Simulation summary

Within derived from the RPA on the spins' coupling (on r²SCAN+U's orbitals), rhombohedral Tl2NiMn2O6 (R-3, rhombohedral) is found to have a magnitude of the RPA energy difference between FM and the most stable non-FM spin configuration of 27 meV per magnetic atom.

Within derived from the RPA on the spins' coupling (on r²SCAN+U's orbitals), orthorhombic La3FeO6 (Cmc2_1, orthorhombic) (remark: too small to rank the orders) is found to have a magnitude of the RPA energy difference between FM and the most stable non-FM spin configuration of 0.2 meV per magnetic atom.